| Compound | Symmetry | experiment | Method | Remark | Result |
|---|---|---|---|---|---|
| Zn3Mn5O8 (zinc manganese oxide) | R-3m, rhombohedral | - | r2SCAN+U | - | largest atomic moment 4.26 μB; magnetisation 0.35 T; lead of parallel spins over the best other order -46 meV per magnetic atom |
| ZnCoS2 | Pmc21 | - | r²SCAN | - | largest atomic moment 2.28 μB; magnetisation 0.00 T; lead of parallel spins over the best other order -108 meV per magnetic atom |
| V2Ta6LaSr7O24 | R3, rhombohedral | - | r²SCAN | - | largest atomic moment 1.94 μB; magnetisation 0.07 T; size of the spin polarisation at Fermi level 49 % |
| CuMnSi2P4 | I-4, tetragonal | - | r²SCAN | - | largest atomic moment 3.76 μB; magnetisation 0.31 T; size of the spin polarisation at Fermi level 100 %; lead of parallel spins over the best other order 36 meV per magnetic atom |
| MoF3 (molybdenum fluoride) | R-3c, rhombohedral | ordered moment 3 μB (distorted ReO3 type, for Mo) | r2SCAN+U | - | largest atomic moment 1.75 μB; magnetisation 0.00 T; lead of parallel spins over the best other order -12 meV per magnetic atom |
| Re2IrAl3Ge2 (rhenium iridium aluminum germanide) | P4mm, tetragonal | - | r²SCAN | the magnetic order is undecided | largest atomic moment 0.11 μB; magnetisation 0.01 T; size of the spin polarisation at Fermi level 13 %; lead of parallel spins over the best other order 0.0 meV per magnetic atom |
| CsRb2Fe8Te8 | Immm | - | r²SCAN | - | largest atomic moment 3.14 μB; magnetisation 0.00 T; size of the spin polarisation at Fermi level 0.00 %; lead of parallel spins over the best other order -108 meV per magnetic atom |
| CrF2 (chromium fluoride) | P2_1/c, monoclinic | ordered moment 3.96 μB (for Cr, 4.2 K) | r2SCAN+U | - | largest atomic moment 3.12 μB; magnetisation 1.19 T; lead of parallel spins over the best other order 2 meV per magnetic atom |
| MnTiO3 (manganese titanium oxide) | Pnma, orthorhombic | MnTiO3 (R-3): ordered moment 4.6 μB (for Mn, neutron diffraction) | r2SCAN+U | - | largest atomic moment 4.18 μB; magnetisation 0.00 T; lead of parallel spins over the best other order -19 meV per magnetic atom |
| NbTaSi4P8 | Pm, monoclinic | - | r2SCAN+D4 | - | largest atomic moment 0.34 μB; magnetisation 0.00 T; size of the spin polarisation at Fermi level 0.00 %; lead of parallel spins over the best other order -22 meV per magnetic atom |
| La3AlCrS7 (lanthanum aluminum chromium sulfide) | P6_3, hexagonal | - | r²SCAN | - | largest atomic moment 3.36 μB; magnetisation 0.00 T; lead of parallel spins over the best other order -10 meV per magnetic atom |
| Sr2AgCuO4 (strontium silver copper oxide) | C2/m, monoclinic | - | r2SCAN+U | - | largest atomic moment 0.49 μB; magnetisation 0.00 T |
| Ba2NiUO6 | Fm-3m | - | r2SCAN+U | the magnetic order is undecided | largest atomic moment 1.69 μB; magnetisation 0.16 T; lead of parallel spins over the best other order 0.0 meV per magnetic atom |
| Zn2MnO3 (zinc manganese oxide) | Cc, monoclinic | - | r2SCAN+U | - | largest atomic moment 4.04 μB; magnetisation 0.00 T; lead of parallel spins over the best other order -36 meV per magnetic atom |
| Rb6MnInO6 (rubidium manganese indium oxide) | P2_1, monoclinic | - | r2SCANh | the magnetic order is undecided | largest atomic moment 3.08 μB; magnetisation 0.00 T; lead of parallel spins over the best other order 0.0 meV per magnetic atom |
| MnFe2GeN | I4/mcm | - | r²SCAN | - | largest atomic moment 3.19 μB; magnetisation 0.40 T; size of the spin polarisation at Fermi level 32 %; lead of parallel spins over the best other order -136 meV per magnetic atom |